{"compound": "orthorhombic Sc3InGaN5", "space_group": "No. 44", "method": "DFT-PBEsol", "lowest optical phonon at the zone centre (negative if imaginary) [cm⁻¹]": 12.38}
{"compound": "monoclinic Sn5S6Se4", "space_group": "No. 12", "method": "PET-OMat-S+D3(BJ) (machine-learned potential)", "lowest optical phonon at the zone centre (negative if imaginary) [cm⁻¹]": 31.17}
{"compound": "trigonal HfNbCN", "space_group": "No. 156", "method": "DFT-PBEsol", "lowest optical phonon at the zone centre (negative if imaginary) [cm⁻¹]": 91.52}
{"compound": "tetragonal Ca4YIn5", "space_group": "No. 123", "method": "SevenNet-l3i5 (machine-learned potential)", "lowest optical phonon at the zone centre (negative if imaginary) [cm⁻¹]": 33.03}